First-principles data

1. Na2CoFe2O5 (Cc): r²SCAN largest site-resolved magnetic moment 3.53 Bohr magnetons, μ_0M_s 0.00 T, E(lowest non-FM order) − E(FM) -267 meV per magnetic atom
2. RbUF6 (Cmme, orthorhombic): r2SCAN+rVV10 ρ_calc 5.26 g/cm³, decomposition energy (negative if stable) 10 meV atom⁻¹, atomization energy per atom 5.24 eV atom⁻¹